DFT results

amorphous indium-gallium oxide (2:1 In:Ga), O atom (bonded to 3 In and 1 Ga; 2.76 Å from the defect) at an O vacancy (charge 0; the missing O was bonded to 1 In and 2 Ga; nearest metals Ga at 1.7 Å, Ga at 2.0 Å, In at 2.4 Å, In at 2.9 Å and Ga at 3.7 Å)
functional: LAK on r2SCAN geometries
remark: such values missed their lab check; a learned potential made the glass; it may ionize in a larger cell
quadrupole coupling C_Q of ¹⁷O: -2.54 MHz

amorphous phase of In-Ga-Zn-O with 2:3:1 cation stoichiometry, O atom (bonded to 4 In at 2.10 to 2.24 Å), quenched structure 5, no defects
functional: HSE06 on r2SCAN geometries
remark: such values missed their lab check; a learned potential made the glass
quadrupole coupling C_Q of ¹⁷O: -1.47 MHz

amorphous In-Ga oxide (In:Ga = 3:1), O atom (bonded to 4 In; to 3 In without the defect; 3.30 Å from the defect) at an O vacancy (charge +2; the missing O was bonded to 2 In and 1 Ga; nearest metals Ga at 2.0 Å, In at 2.5 Å, In at 3.0 Å, In at 3.2 Å and Ga at 3.4 Å)
functional: r2SCAN
remark: such values missed their lab check; a learned potential made the glass; includes a lasting rearrangement of the glass
quadrupole coupling C_Q of ¹⁷O: 3.05 MHz
field-gradient asymmetry η: 0.38

amorphous indium-zinc oxide (1:3 In:Zn), O atom (neighbours Zn at 1.90 Å (which has 4 O), Zn at 1.94 Å (4 O), Zn at 1.98 Å (4 O), Zn at 2.25 Å (5 O); 2.56 Å from the defect) at interstitial H (charge -1; as H on metal; nearest metals In at 1.8 Å, Zn at 2.5 Å, Zn at 2.6 Å, Zn at 2.7 Å and Zn at 3.2 Å)
functional: r2SCAN
remark: such values missed their lab check; a learned potential made the glass; usually not the lowest form at this charge
quadrupole coupling C_Q of ¹⁷O: 2.66 MHz
field-gradient asymmetry η: 0.74

amorphous indium-zinc oxide (2:1 In:Zn), O atom (bonded to 2 In and 2 Zn; 3.14 Å from the defect) at an O vacancy holding one H (charge +1; as H on metal; the missing O was bonded to 2 In and 2 Zn; nearest metals Zn at 2.2 Å, Zn at 2.3 Å, In at 2.3 Å, In at 2.6 Å and In at 3.0 Å)
functional: HSE06 on r2SCAN geometries
remark: such values missed their lab check; a learned potential made the glass
quadrupole coupling C_Q of ¹⁷O: 1.43 MHz

amorphous Ga-Zn oxide (Ga:Zn = 1:1), O atom (neighbours Ga at 1.87 Å (which has 4 O), Ga at 1.88 Å (4 O), Ga at 2.03 Å (3 O); 2.61 Å from the defect) at an O vacancy holding one H (charge -1; as H on metal; the missing O was bonded to 2 Ga and 1 Zn; nearest metals Ga at 1.7 Å, Ga at 2.0 Å, Zn at 2.2 Å, Ga at 3.6 Å and Ga at 3.6 Å)
functional: HSE06 on r2SCAN geometries
remark: such values missed their lab check; a learned potential made the glass; metals trap two of the electrons
quadrupole coupling C_Q of ¹⁷O: 5.39 MHz
field-gradient asymmetry η: 0.29

amorphous gallium-zinc oxide (5:1 Ga:Zn), O atom (bonded to 3 Ga at 1.85 to 2.02 Å), quenched structure 8, no defects
functional: HSE06 on r2SCAN geometries
remark: such values missed their lab check; a learned potential made the glass
quadrupole coupling C_Q of ¹⁷O: 4.80 MHz

amorphous In-Ga oxide (In:Ga = 1:5), O atom (bonded to 3 Ga; 2.99 Å from the defect) at an O vacancy (charge 0; the missing O was bonded to 1 In and 2 Ga; nearest metals Ga at 1.3 Å, Ga at 1.4 Å, In at 2.6 Å, Ga at 3.3 Å and In at 3.7 Å)
functional: r2SCAN
remark: such values missed their lab check; a learned potential made the glass
quadrupole coupling C_Q of ¹⁷O: 4.86 MHz
field-gradient asymmetry η: 0.39

amorphous phase of In-Ga-Zn-O with 3:2:1 cation stoichiometry, O atom (bonded to 3 Ga; 3.82 Å from the defect) at interstitial H (charge -1; as H on metal; nearest metals Zn at 1.7 Å, In at 1.8 Å, In at 2.6 Å, In at 3.3 Å and Ga at 3.7 Å)
functional: LAK on r2SCAN geometries
remark: such values missed their lab check; a learned potential made the glass; usually not the lowest form at this charge
quadrupole coupling C_Q of ¹⁷O: 5.39 MHz

amorphous gallium-zinc oxide (2:1 Ga:Zn), O atom (bonded to 3 Ga and 1 Zn; to 3 Ga without the defect; 2.61 Å from the defect) at interstitial H (charge -1; as a hydroxyl; nearest metals Ga at 2.4 Å, Zn at 2.7 Å, Ga at 2.8 Å, Ga at 3.0 Å and Ga at 3.0 Å)
functional: r2SCAN
remark: such values missed their lab check; a learned potential made the glass; metals trap two of the electrons
quadrupole coupling C_Q of ¹⁷O: 1.16 MHz
field-gradient asymmetry η: 0.82

amorphous InGaZnO4, O atom (bonded to 1 In and 3 Zn; 3.72 Å from the defect) at an O vacancy (charge +2; the missing O was bonded to 1 In, 1 Ga and 2 Zn; nearest metals Zn at 2.2 Å, Zn at 2.4 Å, Ga at 2.5 Å, In at 2.6 Å and Ga at 3.5 Å)
functional: LAK on r2SCAN geometries
remark: such values missed their lab check; a learned potential made the glass
quadrupole coupling C_Q of ¹⁷O: 3.25 MHz

amorphous indium-gallium oxide (1:2 In:Ga), O atom (bonded to 2 In and 1 Ga; 3.20 Å from the defect) at interstitial H (charge +1; as a hydroxyl; nearest metals Ga at 2.5 Å, In at 2.9 Å, In at 2.9 Å, Ga at 3.0 Å and Ga at 3.2 Å)
functional: HSE06 on r2SCAN geometries
remark: such values missed their lab check; a learned potential made the glass; the structure isn't a minimum in HSE06
quadrupole coupling C_Q of ¹⁷O: 5.96 MHz